Computed values

We ran r²SCAN+rVV10 on rescaled r²SCAN geometries on one Cl atom captured by the Al monovacancy in cubic CoAl (cobalt aluminide) in Pm-3m (remark: not checked against measurements; run without spin, though r2SCAN would give the crystal moments; the small cell strains the interstitial, raising its energy) and found that its log10 of the vacancies per host atom needed to trap half of the Cl (100 °C) is -76.6, its log10 of the vacancies per host atom needed to trap half of the Cl (400 °C) is -42.7 and its log10 of the vacancies per host atom needed to trap half of the Cl (800 °C) is -27.1.
We ran DFT (r2SCAN) on Sn at the coincidence interface of Mo(001) with TiN(001) (one solute atom per 0.79 nm², matched at 8:9 surface cells, rotated by 45°, TiN strained by -0.7% and -0.7%) (remark: not checked against measurements; an idealized interface, with no sites tried inside the TiN) and found that its segregation energy from a substitutional site in bulk Mo (negative if bound) (most stable site) is -1.32 eV.
We ran scalar-relativistic CCSD(T) on a free pair of neutral beryllium and arsenic atoms (lowest state found, referenced to the free atoms) (remark: not checked against measurements) and found that its interaction energy (0.35 Å apart) is 774.1 eV, its interaction energy (0.4 Å apart) is 567.1 eV, its interaction energy (0.45 Å apart) is 419.4 eV, its interaction energy (0.5 Å apart) is 310.7 eV, its interaction energy (0.6 Å apart) is 174.8 eV and its interaction energy (0.7 Å apart) is 103.9 eV.
When Ge on Si's site next to a vacancy of O in α-quartz SiO2 in P3221 (charge +1, spin 1/2, about C1 symmetry, nucleus: O with 1 Si at 1.61 Å and 1 Ge at 1.75 Å, 1.75 Å from the atom with the most spin, the highest in isotropic coupling's size of 3 such) is calculated with r²SCAN on HSE06 geometries (remark: this charge is never the stable one; in a test radical the isotropic part was over 25% off the all-electron value), the isotropic ¹⁷O hyperfine coupling a is -98.8 MHz and the axial ¹⁷O hyperfine coupling b (A∥ = a + 2b) is -14.6 MHz.
When cluster of 5 Rh atoms on Ag(111) (lowest-energy structure lying parallel to the surface) is calculated with r²SCAN+rVV10, the shortest Rh-Rh distance within the cluster is 2.39 Å, the shortest distance to a surface Ag atom is 2.63 Å, the net Bader charge on the cluster is -0.30 e, the net Hirshfeld spin moment on the cluster is 4.6 μB and the adhesion energy against the free cluster frozen in this shape (positive if bound) is 8.65 eV.
We ran ωB97M-V//ωB97X-D3(BJ) on the gas-phase ion-pair formation e⁻ + tBu → Me2C=CH2⁺ + H⁻ + e⁻ (parent molecule: tert-butyl radical) (remark: not checked against measurements) and found that its thermochemical threshold energy at 0 K is 9.68 eV.
We ran transition-state theory on r²SCAN+rVV10 on the reaction Hf(NMe2)4 → C8H23HfN4* + H* (by C-H scission; Hf(NMe2)4 = tetrakis(dimethylamido)hafnium) at a full inhibitor layer of trichloro(propyl)silane (bound by Si(nPr)Cl3 → SiC3H7Cl* + 2 Cl*; 1.3 per nm²), less one molecule per cell, on clean ruthenium (0001) surface (1.57 nm² supercell, gas pressure 10 Pa) (remark: not checked against measurements; the inhibitors move aside, over an unknown barrier; with estimated vibrations) and found that its log10 of the net rate per site in s⁻¹, ignoring competing reactions (150 °C) is 4.1, its log10 of the net rate per site in s⁻¹, ignoring competing reactions (250 °C) is 4.1 and its log10 of the net rate per site in s⁻¹, ignoring competing reactions (350 °C) is 4.0.
We ran DFT (PBEsol) on ZrO2:(Sc,Ta) in the polar Pca2₁ phase, on 12.5% and 12.5% of cation sites respectively (zero stress, single Zr24Sc4Ta4O64 SQS, single domain, axis 1 ∥ long axis, axis 3 ∥ P (fluorite reference)) (remark: not checked against measurements) and found that its elastic constant C11 is 347 GPa, its elastic constant C22 is 369 GPa, its elastic constant C33 is 359 GPa, its elastic constant C23 is 122 GPa, its elastic constant C13 is 102 GPa and its elastic constant C12 is 136 GPa.